DFT results

Within GGA-PBEsol, cubic Cu$_7$Al [Fm-3m] is found to have a softest optical mode frequency at q = 0 (negative if unstable) of 109.7 cm^-1.